Calculated properties

1. strontium hexafluoroplumbate [Fm-3m, no. 225]: PBEsol (remark: doubtful) mh* (harmonic average over directions) 5.613 mₑ
2. Ni₂GeO₆ [C2/m, no. 12]: TM mh* (harmonic average over directions) 2.555 mₑ
3. ScAl₄N₅ [I4/m, no. 87]: TASK mh* (harmonic average over directions) 0.500 mₑ
4. MnGaP₂O₈ [C2, no. 5]: PBEsol (remark: doubtful) mh* (harmonic average over directions) 4.087 mₑ
5. Zn3TeS2 [I212121]: TM mh* (harmonic average over directions) 0.520 mₑ
6. KLiIn₂Se₄ [I-4, no. 82]: HLE16 (remark: doubtful) mh* (harmonic average over directions) 1.470 mₑ
7. Cd₆Te₅Se [Cm, no. 8]: r2SCAN mh* (harmonic average over directions) 0.235 mₑ, highest Gamma-point phonon wavenumber of the calculated cell 172.9 cm⁻¹, formation energy referenced to the R3m phases of CdSe and CdTe 8.348 meV/atom
8. AlFeB₂O₆ [R-3, no. 148]: PBEsol+U (remark: not the ground state) mh* (harmonic average over directions) 1.143 mₑ, maximum atom-resolved spin moment 4.342 Bohr magnetons
9. Cs₂CdCl₃I [I4mm, no. 107]: PBEsol (remark: doubtful: two programs disagree under PBEsol) mh* (harmonic average over directions) 3.024 mₑ
10. CsKPdH2 [I4mm]: r2SCAN mh* (harmonic average over directions) 1.797 mₑ
11. Cs₂SiH₆ [Fm-3m, no. 225]: LDA mh* (harmonic average over directions) 1.509 mₑ, GH 10.32 GPa, Hill-averaged Young's modulus 27.00 GPa, single-crystal elastic constant C11 35.71 GPa, single-crystal elastic constant C12 17.36 GPa
12. B5N4As [I-4]: GFN1-xTB (tight binding) mh* (harmonic average over directions) 0.807 mₑ, GH 247.8 GPa, Hill-averaged Young's modulus 581.5 GPa, single-crystal elastic constant C11 603.5 GPa, single-crystal elastic constant C12 114.5 GPa
13. CaZn₂P₂ [P-3m1, no. 164]: PBEsol+SOC mh* (harmonic average over directions) 0.228 mₑ
14. sodium zirconate [Cmmm, no. 65]: LDA (remark: doubtful) mh* (harmonic average over directions) 1.273 mₑ
15. Mg₆TiO₈ [Fm-3m, no. 225]: LDA+U mh* (harmonic average over directions) 1.981 mₑ
16. Na₂In₃Br₅ [C2/m, no. 12]: PBEsol mh* (harmonic average over directions) 0.981 mₑ, GH 7.07 GPa, Hill-averaged Young's modulus 18.80 GPa, VRH Poisson's ratio 0.329, speed of sound (longitudinal, polycrystalline) 2.555 km/s